h-BN, defect pair of carbon incorporated on the nitrogen sublattice and magnesium incorporated on the boron sublattice, at the measured lattice, charge 0, atom: Mg with 3 N at 1.94 to 2.14 Å and 1 C at 2.11 Å, part of the defect
functional: PBEsol ΔSCF on r2SCAN geometries
remark: such values missed their lab check, which had only other elements; the frozen core may make Mg's shifts 10 to 20% too large
Mg 2p binding energy minus that of magnesium substituting for boron in charge state -1: 2.27 eV

α-cristobalite SiO2(101) with 4.9 OCH3 per nm², recoil ejection of SiO(CH3) from the surface, kick along the outward normal to the group SiO(CH3) as a whole, which has 3 Si-O bonds to the surface and whose Si lies 3.33 Å below the highest atom, 1.63 nm² cell at 0 K, one trajectory after a recoil of 31.68 eV
functional: r2SCAN molecular dynamics
kinetic energy of the SiO(CH3) centre-of-mass motion normal to the surface after 49.55 fs: 8.53 eV
kinetic energy of the SiO(CH3) centre-of-mass motion normal to the surface after 58.26 fs: 8.00 eV
kinetic energy of the SiO(CH3) centre-of-mass motion normal to the surface after 67.58 fs: 7.77 eV
kinetic energy of the SiO(CH3) centre-of-mass motion normal to the surface after 77.88 fs: 7.57 eV